{"formula": "VB deposited on AlGaN₂(101̄0)", "xc": "r2SCAN with HSE06 band edges", "remark": "this method failed its lab check", "electron barrier [eV]": 1.69, "hole barrier [eV]": 2.50}
{"formula": "Cd(0001)/fluorite-structured BaF₂(111) interface", "xc": "r2SCAN+rVV10 with HSE06 band edges", "electron barrier [eV]": 3.03}
{"formula": "Hf₂Ga deposited on 4H-SiC(0001̄)", "xc": "r2SCAN with HSE06 band edges", "remark": "this method failed its lab check", "electron barrier [eV]": 0.38, "hole barrier [eV]": 2.76}
{"formula": "hexagonal PtSb(101̄0) contact to rhombohedral LiCoO₂(101̄4)", "xc": "r2SCAN+rVV10 with HSE06 band edges", "remark": "this method failed a lab check: a barrier's change between two metals on one substrate", "electron barrier [eV]": 2.47, "hole barrier [eV]": 1.79}
{"formula": "CuSe₂ deposited on Si(110)", "xc": "r2SCAN with HSE06 band edges", "remark": "this method failed its lab check", "electron barrier [eV]": 0.23, "hole barrier [eV]": 0.89}
{"formula": "P21/m Nb2Se3(10-1) on P-43m Cu3NbSe4(110)", "xc": "r2SCAN+rVV10 with HSE06 band edges", "remark": "this method failed a lab check: a barrier's change between two metals on one substrate", "electron barrier [eV]": 1.62, "hole barrier [eV]": 0.53}
{"formula": "monolayer MoTe2 on Al(100)", "xc": "r2SCAN+rVV10 with HSE06 band edges", "remark": "this method failed a lab check: a barrier's change between two contacts, against spectra", "electron barrier [eV]": 0.667, "hole barrier [eV]": 0.709}
{"formula": "Ni(001) on ZnO(11−20) (wurtzite structure)", "xc": "r2SCAN+rVV10 with HSE06 band edges", "electron barrier [eV]": 0.17, "measured": "Ni on ZnO: Schottky barrier for electrons = 0.613 eV (MBE film on sapphire, I-V)"}